DFT results

With PET-OMat-S+D3(BJ) (machine-learned potential), we obtain for monoclinic GaAlW2Se8 (Cm, No. 8) a formation energy of -0.37 eV/atom.
Calculations on monoclinic Ni8Co3 (C2/m, No. 12) with PET-OMat-S (machine-learned potential) yield a volume of 10.8 Å³/atom.
With HSE06 hybrid DFT, we obtain for the (11-20) surface of hexagonal perovskite RbCoCl3 (P63/mmc) (6.9 Å film) a largest spin moment on one atom of 2.709 μB.
With HSE06 hybrid DFT, we obtain for Cs2PbF6 (P-3m1) a volume of 20.8 Å³/atom.
With HSE06 hybrid DFT, we obtain for orthorhombic Au2Pd2Ca7(010) (Imm2, No. 44) (22.9 Å film) a calculated band gap of 0.00 eV.
With HSE06+D3, we obtain for a two-dimensional (2D) nanosheet of trigonal SrH2S2 (P-3m1, No. 164) (1 layer) an electron affinity of 1.09 eV.
Calculations on a neutral Al antisite on the As site in orthorhombic AlGa3As2Sb2 (Cmm2, No. 35) (32-atom cell) with DFT (PBEsol) yield a calculated gap between filled and empty levels of 0.000 eV.
Calculations on monoclinic PbCGe2Si6 (Cm, No. 8) with r2SCAN meta-GGA yield an energy of mixing from CGeSi3 and PbGeSi3 in the Imm2 structure of 75.73 meV/atom.
Calculations on cubic In2NiPd(110) (Fm-3m, No. 225) (6.8 Å film) with DFT (PBEsol) yield a work function of 4.53 eV.
Calculations on Hg substituting for Ga (site 2 of 2) in CdGa4O7 (C2/c) (1 in 8) with r2SCAN+rVV10 yield a net spin moment of the cell of 1 μB and a largest spin moment on one atom of 0.465 μB.
Calculations on a thin (110)-oriented layer of Al3AgY4 (about 10 Å thick) with DFT (PBEsol) yield a calculated band gap of 0.00 eV.
With HSE06 hybrid DFT, we obtain for rhombohedral ordered InTe0.5Se0.5 (R-3m, No. 166) a density of states within about 0.4 eV of the Fermi level of 0.411 states/eV per atom.